r2SCAN+rVV10//rev-vdW-DF2 run on CH2NH_ads on rhodium (111) (remark: the same calculation in rev-vdW-DF2 missed its lab check; the slab's lower magnetic state isn't used) finished: adsorbate binding energy (negative = attractive) = -1.96 eV, formation energy relative to CH4(g), NH3(g) and H2(g) = 0.73 eV
HSE06//r2SCAN+rVV10 run on AlN(10-10), with one OH on each top Al and one H on each top N, after replacing 4.3 OH per nm² by F, removal of one surface atom as AlF3(g), 0.93 nm^2 surface supercell (remark: not checked against measurements; an upper bound; the starting surface has a lower form) finished: removal energy at the easiest site found, with any ligands taken from the surface = 6.76 eV
LAK on r2SCAN geometries run on amorphous InGaZnO4, O atom (bonded to 1 In, 1 Ga and 1 Zn; 3.26 Å from the defect) at an O vacancy (charge +2; the missing O was bonded to 2 In, 1 Ga and 1 Zn; nearest metals Ga at 2.1 Å, In at 2.4 Å, Zn at 2.6 Å, In at 2.8 Å and Zn at 3.2 Å) (remark: such values missed their lab check; a learned potential made the glass; includes a lasting rearrangement of the glass) finished: ¹⁷O quadrupolar coupling constant C_Q = 5.09 MHz
ωB97M-V//ωB97X-D3(BJ) run on gaseous NbF2Cl, name: chlorodifluoroniobium (remark: a ground state's spin is unsure) finished: change in anion energy upon geometry optimization from the neutral structure = -0.14 eV
r2SCAN+rVV10//rev-vdW-DF2 run on loss of a C atom from CCHCHCCC* to the Ru(10-11) surface, leaving CCHCHCC* + C* (remark: the same calculation in rev-vdW-DF2 missed its lab check) finished: E_a from the adsorbed reactant = 1.17 eV
r2SCAN+rVV10//rev-vdW-DF2 run on Pt5P2 (C2/c, no. 15) (remark: not checked against measurements) finished: ΔH_f(298 K) from Pt(s) and P(s, black), harmonic approximation = -0.433 eV/atom
r2SCAN+rVV10 on rev-vdW-DF2 geometries run on adsorbate-free monoclinic HfO2(-111) surface, ordered monolayer of the thiol C7H8S (R-SH → RS* + H*, R = benzyl, H* on a surface anion) (remark: this kind of calculation missed its lab check; at one density or more, protons moved, so the layer isn't quite the equation's product) finished: most favorable packing density by energy per molecule (2.29 or 4.58) = 2.29 molecules/nm²
r2SCAN on r2SCAN+rVV10 geometries run on densified amorphous SiO2, one CH4 molecule, at one cell's lowest site, centred 2.97 Å from the nearest atom of the undisturbed glass, closest contact H to O 2.52 Å (remark: not checked against measurements; the glass is a bond-switching model) finished: solution energy (relative to the free gas, negative if bound) = 0.09 eV